ωB97M-V//ωB97X-D3(BJ) run on gas-phase oxidative addition Ir(MeCp) + NH3 → IrH(MeCp)(NH2) (remark: this method missed its lab check on transition metals' reaction enthalpies; strong spin-orbit coupling is left out) finished: ΔH_r(T = 298 K) = -292.4 kJ mol⁻¹, Δ_rG(100 °C, 1 bar) = -228.7 kJ mol⁻¹, Δ_rG(200 °C, 1 bar) = -211.5 kJ mol⁻¹, Δ_rG(300 °C, 1 bar) = -194.4 kJ mol⁻¹, Δ_rG(400 °C, 1 bar) = -177.6 kJ mol⁻¹
r2SCAN-D4//PBE0-D3(BJ) run on gas-phase reaction TeH(NCO) → Te + HNCO (remark: not checked against measurements; spin-orbit coupling is treated only roughly) finished: 298 K reaction enthalpy = 49.8 kJ mol⁻¹
PBE0-D3(BJ)//ωB97X-D3(BJ) run on gas-phase abstraction from MoO2I2 by SiH3 to form MoO2I and SiH3I (remark: the same calculation in ωB97M-V missed its lab check on transition metals' reaction enthalpies) finished: ΔH_r(T = 298 K) = -22.7 kJ mol⁻¹
CCSD(T)//PBE0-D3(BJ) run on gas-phase reaction BH2N(CH3)2 → BN(CH3)2 + H2 (remark: not checked against measurements) finished: ΔH_r(T = 298 K) = 297.6 kJ mol⁻¹
r2SCAN-D4//PBE0-D3(BJ) run on the gas-phase reaction Ti(OiPr)4 + H2 → TiH(OiPr)3 + iPrOH (remark: not checked against measurements) finished: 298 K reaction enthalpy = 153.7 kJ mol⁻¹
PBE0-D3(BJ) run on gas-phase reaction Hf(OEt)4 + H2S → Hf(OEt)3(SH) + EtOH (remark: not checked against measurements) finished: 298 K reaction enthalpy = 27.1 kJ mol⁻¹, reaction entropy change at 298 K, 1 bar = 7 J/(mol K)
CCSD(T)//ωB97X-D3(BJ) run on gas-phase silyl group transfer between Sn(CH3)4 and SiH4 producing Sn(SiH3)(CH3)3 and CH4 (remark: not checked against measurements) finished: ΔH_r(T = 298 K) = -36.4 kJ mol⁻¹
rev-vdW-DF2//PBE0-D3(BJ) run on gas-phase reaction CH2CHCHCH2 → CH2CHCHCH + H (remark: not checked against measurements) finished: ΔH_r(T = 298 K) = 462.9 kJ mol⁻¹